DFT-PBE run on GaAs in P-3m1, no. 164, Sn-on-Ga substitution, sublattice concentration 1/18 finished: lattice constant a = 3.800 Å, lattice constant c = 6.433 Å, mean distance from the doped site to its 6 nearest neighbours = 2.816 Å, change in volume per atom = 1.483 %
DFT-PBE run on Ag4SSe in Amm2 finished: lattice constant a = 7.915 Å, lattice constant b = 4.651 Å, lattice constant c = 7.712 Å
DFT (r2SCAN) run on In2Ga3As5 in Cm finished: lattice constant a = 7.155 Å, lattice constant b = 4.133 Å, lattice constant c = 17.08 Å
PBE+D3(BJ) run on WMoS2Te2 in P3m1, no. 156, Br-on-S substitution (site 3 of 4), 8.33% Br-doped finished: lattice constant a = 3.334 Å, lattice constant c = 25.85 Å, mean distance from the doped site to its 3 nearest neighbours = 2.651 Å, change in volume per atom = 1.218 %